First-principles data

Calculations on Rb2LiIrBr6 in P-3m1 (+2.4% biaxial strain in the (11-20) plane, other dimensions held) with RS-DDH yield a calculated smallest direct gap of 4.428 eV.
With PBEsol, we obtain for WMo3 in Immm a phonon-limited resistivity at 300 K of 5.5 μΩ cm.
Calculations on PbSi5 in Imm2 with SCAN+rVV10 yield a volume of 22.4 Å³ per atom.
Calculations on InGa4PSb4 in R3m with HSE06 yield a formation energy of -0.21 eV per atom.
Calculations on LaAuO2 in R-3m with GW (G0W0 from r2SCAN) yield a calculated band gap of 3.60 eV.
With PBEsol, we obtain for Ti2Ge in P63/mmc (on the lattice of Ti2Sn) a magnetic moment of 0.00 μB per atom.
With SOGGA11, we obtain for AuAg3In2 in Pm a density of states within about 0.2 eV of the Fermi level of 0.265 states/eV per atom.
With r2SCAN, we obtain for Al4BP5 in R3m a density of 2.409 g/cm³, a mean distance to the nearest neighbour of 2.250 Å, a lattice constant a of 3.752 Å, a lattice constant c of 46.40 Å and a mean distance from the P site to its first shell of neighbours of 2.303 Å.
With PBEsol, we obtain for Fr2ZnF5 in P4/mmm (-1% uniaxial strain along [110]) a lowest optical phonon at the zone centre (negative if imaginary) of 41.70 cm⁻¹.
Calculations on GaAl2Sb3 in P3m1 (at 8 GPa) with PBEsol yield a volume of 25.9 Å³ per atom.
With GW (G0W0 from r2SCAN), we obtain for SnGe2S6 in C2/c (on the lattice of SnGe2Se6) a calculated band gap of 3.08 eV.
Calculations on Li2AlBSe4 in I-4 with HSE06 yield a formation energy of -0.92 eV per atom.